First-principles data

AlN (0001) bearing three F atoms for each four Al atoms of the top layer, recoil ejection of AlF2 from the surface, 18.94 eV outward normal kick, whole AlF2 moiety with shared ligands, anchored by 3 Al-N and 2 F-Al bonds, Al 1.69 Å below the highest atom, 1.00 nm² cell, 0 K, 1 trajectory; r2SCAN molecular dynamics; magnetic moment within the AlF2's atomic spheres (at 7.31 fs) 0.00 μB; magnetic moment within the AlF2's atomic spheres (at 15.2 fs) 0.00 μB; magnetic moment within the AlF2's atomic spheres (at 23.63 fs) 0.00 μB; magnetic moment within the AlF2's atomic spheres (at 35.3 fs) 0.00 μB; magnetic moment within the AlF2's atomic spheres (at 47.17 fs) 0.00 μB; magnetic moment within the AlF2's atomic spheres (at 60.28 fs) 0.00 μB